Within rVV10, C$_{9}$F$_{5}$N [#2] is found to have a B$_{0}$ of 11 GPa.
Within DFT-PBEsol, Ag$_{8}$Hf [#139] is found to have a B$_{0}$ of 122 GPa.
Within PET-OMat-S (machine-learned potential), CaRhFeGe2 [I-4m2] is found to have a B$_{0}$ of 105 GPa.
Within MACE-MPA-0 (machine-learned potential), AuBaMgSi$_{2}$ [#119] is found to have a B$_{0}$ of 65 GPa.
Within DFT-PBEsol, PSbZn [#156] is found to have a B$_{0}$ of 75 GPa.
Within DFT-PBEsol, Al$_{2}$Mo$_{5}$Ti [#115] is found to have a B$_{0}$ of 219 GPa.
Within PET-OMat-S (machine-learned potential), Cd$_{4}$SSe$_{2}$Te [#1] (ordered P1 structure with 80% unlike-atom pairs) is found to have a B$_{0}$ of 43 GPa.
Within hybrid DFT (HSE06), CuLa$_{3}$S$_{7}$Ti [#173] is found to have a B$_{0}$ of 64 GPa.
GaOSc$_{3}$ [#221] was studied in MACE-MPA-0 (machine-learned potential), where its B$_{0}$ equals 105 GPa.
Within DFT (r2SCAN), Cs2CaCu2S4 [C2/m] is found to have a B$_{0}$ of 31 GPa.
Hf2FeNi9 [P4/mmm] was studied in MACE-MPA-0 (machine-learned potential), where its B$_{0}$ equals 188 GPa.
Hf$_{5}$N$_{8}$Sn [#216] was studied in hybrid DFT (HSE06), where its B$_{0}$ equals 223 GPa.
Co$_{2}$CrMoTi$_{4}$ [#123] was studied in DFT-PBEsol, where its B$_{0}$ equals 185 GPa.
Within PET-OMat-S (machine-learned potential), Bi4SSe5 [C2/m] is found to have a B$_{0}$ of 20 GPa.
Al$_{5}$As$_{3}$InP$_{3}$ [#156] was studied in MACE-MPA-0 (machine-learned potential), where its B$_{0}$ equals 82 GPa.
C$_{3}$CrTa$_{3}$W$_{2}$ [#156] (lattice parameters set to Ta$_{3}$NbW$_{2}$C$_{3}$ values) was studied in DFT (r2SCAN), where its B$_{0}$ equals 218 GPa.